Simulation summary

We ran PBEsol + Boltzmann transport on clean Al-terminated RhAl(100) surface (CsCl-type structure) (smallest surface unit cell) (remark: the same calculation in r2SCAN missed its lab check on pure metals) and found that its diffuseness 1 - p of electron scattering (share of drift momentum lost, 0 if specular) is 0.031, its added resistivity times thickness per surface of a thick film is 1.27 μΩ cm nm, its diffuseness 1 - p of electron scattering (share of drift momentum lost, 0 if specular) (before relaxation) is 0.033 and its added resistivity times thickness per surface of a thick film (if it were fully diffuse) is 41.00 μΩ cm nm.

When Al/Ni-terminated Cmmm Ni5Al3(110) with a flat, clean surface (primitive surface cell, with the a axis shorter than b) is calculated with LAK + Boltzmann transport (remark: the same calculation in r2SCAN missed its lab check on pure metals), the diffuseness 1 - p of electron scattering (share of drift momentum lost, 0 if specular) is 0.937, the added resistivity times thickness per surface of a thick film (averaged over current directions) is 23.53 μΩ cm nm, the added resistivity times thickness per surface of a thick film (current along [001]) is 16.24 μΩ cm nm, the added resistivity times thickness per surface of a thick film (current along [1-10]) is 30.98 μΩ cm nm, the diffuseness 1 - p of electron scattering (share of drift momentum lost, 0 if specular) (before relaxation) is 0.923 and the added resistivity times thickness per surface of a thick film (if it were fully diffuse) is 25.10 μΩ cm nm.